Computed values

| Formula | Space group | Method | Calculated band gap [eV] |
|---|---|---|---|
| TaV2Te6 | C2/m | HSE06 | 0.00 |
| C13H17N7O | P-1 | HSE06 | 4.08 |
| intermetallic TiNbPdZn | P4mm | r²SCAN | 0.00 |
| intermetallic BaSr15 | P4/mmm | r²SCAN | 0.00 |
| Rb3Pb2NiF9 | P-3m1 | r²SCAN+U | 4.25 |
| NbO(PO4) | Cc | HSE06 | 4.82 |
| cesium lanthanum uranium selenide Cs4La3USe8 | R-3m | r²SCAN+rVV10 | 0.37 |
| barium yttrium gold telluride BaYAuTe3 | Pnma | HSE06 | 1.18 |